Calculated properties

We ran PBEsol + Landauer transport on the asymmetric 49.1° tilt grain boundary about [111], (0 1 -1)/(-4 5 -1) in fcc Cu (remark: the same calculation in r2SCAN missed its lab check; a form of nearly equal energy has another resistance) and found that its resistance-area product is 0.197 fΩ m², its mean electron reflectivity seen from the (0 1 -1) grain is 19.0 %, its mean electron reflectivity seen from the (-4 5 -1) grain is 18.4 % and its Landauer G/A is 0.9505 ×10¹⁵ S/m².

When the S_i defect in iridium [Fm-3m, #225] (ground-state site, S–Ir coordination number 6, sulfur uptake from H2S with H2 evolution) is calculated with r2SCAN (remark: not checked against measurements; the small cell strains the interstitial, raising its energy), the E_sol (no ZPE) is 5.26 eV and the E_sol (with ZPE) is 5.21 eV.

When rutile-structured TiO2 with W-for-Ti and N-for-O substitutions (1 and 2, respectively, per 8-f.u. supercell) (energetically preferred among the configurations studied, no residual stress, space group No. 8 (Cm), a ≤ b (ideal rutile host axes), monodomain at 0 K with strain held fixed) is calculated with r²SCAN+rVV10 with PBEsol's Born charges and ε∞ (remark: this method missed its lab check; the cell is polar, so this may be a frozen ferroelectric's response; undoped rutile TiO2 comes out much too soft), the dielectric constant along c between fields of ±1 MV/cm is 186, the field-induced polarization at 1 MV/cm along c (stiffer field polarity) is 15.58 μC cm⁻², the energy-storage density W at E = 1 MV/cm (E ∥ c, stiffer polarity) is 7.67 J/cm³, the change in c-axis polarization on applying 1 MV/cm along c with the softer polarity is 17.15 μC cm⁻² and the stored energy density W at E = 1 MV/cm (E ∥ c, softer sense) is 8.40 J/cm³.

When V_Ge–N_Ge in diamond-cubic germanium [Fd-3m, #227] (at the measured lattice, charge -3, atom: Ge with 1 N at 1.95 Å and 3 Ge at 2.47 to 2.53 Å, 2.0 Å from the defect) is calculated with HSE06 ΔSCF on r²SCAN geometries (remark: such values missed their lab check; one k-point can split like atoms by about 0.3 eV), the Ge 2p core-electron binding energy shift (ΔCEBE) relative to the pristine lattice is 0.03 eV.

We ran binary-encounter-Bethe (BEB) theory on Hartree-Fock orbitals with an ωB97M-V threshold on gaseous Ru(CO)(CNMe) (name: carbonyl(methyl isocyanide)ruthenium) (remark: not checked against measurements; Hartree-Fock's electronic state may differ from DFT's; a ground state's spin is unsure) and found that its Maxwellian-averaged ionization rate coefficient at an electron temperature of 2 eV is 1.4e-15 m³/s, its Maxwellian-averaged ionization rate coefficient at an electron temperature of 3 eV is 6.8e-15 m³/s, its Maxwellian-averaged ionization rate coefficient at an electron temperature of 5 eV is 3.1e-14 m³/s and its Maxwellian-averaged ionization rate coefficient at an electron temperature of 10 eV is 1.3e-13 m³/s.

When one Ar atom in amorphous SiO2 of ordinary density, built by bond switching is calculated with r²SCAN+rVV10 (remark: the glass is a bond-switching model), the E_sol (most stable site, vs. free gas, < 0 if bound, median of 5 cells) is -0.26 eV and the ΔE_sol with ZPE (most stable site, relative to the free gas, < 0 if bound, median of 5 cells) is -0.25 eV.

We ran ωB97M-V//PBE0-D3(BJ) on the gas-phase reaction Zr(NHMe)(NMe2)3 → Zr(NMe2)3 + NHMe (remark: not checked against measurements) and found that its ΔH_diss(298 K) of the bond is 388.2 kJ mol⁻¹, its reaction free energy at 298 K and 1 bar is 340 kJ mol⁻¹, its reaction free energy at 500 K and 1 bar is 305 kJ mol⁻¹ and its reaction free energy at 700 K and 1 bar is 271 kJ mol⁻¹.

When O-atom loss on electron ionization of gaseous TaO2(OH) (products: TaO(OH)⁺ + O + 2 e⁻) is calculated with ωB97M-V//ωB97X-D3(BJ) (remark: not checked against measurements), the thermochemical threshold at 0 K is 14.19 eV.

We ran TASK on an O vacancy near the interface of monoclinic HfO2(001) on amorphous SiO2 (4.8 Å deep in the a-SiO2 layer measured from interface 1, bonded to 2 Si) (remark: one site in one model; the same calculation in HSE06 missed its lab check) and found that its Fermi level above the monoclinic HfO2 VBM at which charge states +2 and 0 have equal formation energy is 0.96 eV.

When a surface Ti atom (bonded to 4 O, and to F of the adsorbate; 0.8 Å below the adsorbate-free surface's top heavy atom) beside reacted MoF6 (split into F5Mo (on O and Ti) and F (on Ti)) on bare (101) surface of anatase TiO2 (θ = 0.86 nm⁻²) is calculated with r²SCAN+rVV10 (remark: other products may be lower), the distance from Ti to its nearest bonded O neighbour is 1.85 Å, the Ti-O bond length (max) is 1.96 Å and the Ti–F bond length to the adsorbate is 1.78 Å.

When the reaction in water of the NH2O⁻ anion with the silicon nitride model compound Si(NHSiH3)2(OH)-NHSiH3 to break the Si–N bond (explicit solvation by 3 further H2O, 1 mol dm⁻³ etchant, by an associative mechanism) is calculated with r²SCAN-D4/SMD//B3LYP-D4 (remark: this method missed its lab check; the change with temperature is unreliable; ωB97M-V's Si-N barriers are far below those from measured etch rates), the log10 of the pseudo-first-order Eyring rate constant per bond in s⁻¹ at 80 °C and 1 mol/L etchant is 5.4.

When the B_In defect in cubic indium(III) phosphide [F-43m, #216] (charge q = 0, n_def = 1×10²⁰ cm⁻³) is calculated with PBEsol (partly with r²SCAN force constants) + T-matrix and Boltzmann transport (remark: the same calculation in r2SCAN missed its lab check), the average inverse relaxation time for phonon-defect scattering at 0.5 THz (mass term only) is 0.046 ns⁻¹, the average inverse relaxation time for phonon-defect scattering at 1 THz (mass term only) is 0.82 ns⁻¹, the average inverse relaxation time for phonon-defect scattering at 1.5 THz (mass term only) is 5.5 ns⁻¹, the average inverse relaxation time for phonon-defect scattering at 2 THz (mass term only) is 27 ns⁻¹ and the average inverse relaxation time for phonon-defect scattering at 3 THz (mass term only) is 210 ns⁻¹.